First-principles data

crystal & system & method & remark & passivation reaction energy (negative if exothermic) exchanging atoms with H2 molecules and F2 molecules at a Fermi level at mid-gap of Si [eV] & passivation reaction energy (negative if exothermic) from HF (Fermi level at mid-gap of Si) [eV] \\
\hline
N vacancy with added H and F near the interface of Si3N4 on Si(001) & 0.1 Å into the Si from interface 1 & r²SCAN & one site in one model; not checked against measurements & -5.55 & -2.73 \\